DFT results

* 3R-molybdenum disulphide (space group R3m), As_Mo defect: r2SCAN+rVV10 with HSE06 band edges (remark: this method missed its lab check) highest stable defect charge state 0.00 e